Compound & Space group & System & Theory & Crystallographic density D$_x$ [g/cc] & Cohesive energy per atom [eV per atom] & Total DOS at the Fermi energy [per eV per atom] \\
\hline
Ru$_{63}$Te & No. 42 & spin-unpolarized & r2SCAN & 12.40 & 6.21 & 0.741 \\